Computed values

r²SCAN on HSE06 geometries run on wurtzite GaN (P63mc), Cd on Ga's site next to a vacancy of N, charge +1, spin 1/2, about Cs symmetry, nucleus: Ga with 4 N at 1.89 to 1.96 Å, 3.18 Å from the atom with the most spin (remark: this charge is never the stable one; rough, as it's sensitive to the k-mesh; the isotropic part lacks core polarization; in a test radical the isotropic part was over 25% off the all-electron value) finished: Fermi contact term for ⁶⁹Ga = 19.2 MHz, ⁶⁹Ga anisotropic hyperfine parameter b (A∥ = a + 2b) = 0.83 MHz